Calculated properties

rock-salt FeN / HSE06 (remark: not the ground state) / largest on-site spin moment 3.665 Bohr magnetons
ZrGeSi₂O₈ [C2/m, monoclinic], at 6 GPa / r2SCAN / lattice parameter a 8.694 angstrom / b lattice parameter 5.779 angstrom / c-axis lattice parameter 4.391 angstrom / mass per unit volume 5.241 g/cm^3 / mean nearest-neighbour distance 1.811 angstrom / min. O–1NN distance 1.743 angstrom